Mg₆S₅Se (space group C2/m), (010) face, slab thickness = 16.6 Å by r²SCAN → surface energy 1.07 J/m²
Ta7Nb (space group I4/mmm) by PBEsol+DMFT → largest lasting moment of a d shell in the paramagnet 0.109 μB, largest instantaneous moment of a d shell 1.732 μB
NbCo (space group Pnma), (010) surface, 7.9 Å film by HSE → density of states within about 0.2 eV of the Fermi level 0.739 states/eV per atom
Tl₂ZnF₄ (space group I4/mmm), (001) face, slab thickness = 13.8 Å by HSE → electron affinity 1.68 eV
BaRh2Zn2 (space group I4/mmm), (100) surface, 6.7 Å film by vdW-DF3-opt2 → work function 3.87 eV
ZrPt₆Ag (space group P4/mmm) by BEEF-vdW → density of states within about 0.4 eV of the Fermi level 0.825 states/eV per atom, shear modulus (Hill average) 68.48 GPa, Young's modulus (Hill average) 182.9 GPa, elastic constant C11 251.0 GPa, elastic constant C12 156.7 GPa, elastic constant C13 150.2 GPa
BaAg₂GeS₄ (space group I222), (010) face, slab thickness = 10.3 Å by HSE → theoretical smallest direct gap 2.252 eV
Sc4Ru3Ga (space group R-3m), (10-10) surface, 3.9 Å film by r2SCAN+SOC → work function 3.09 eV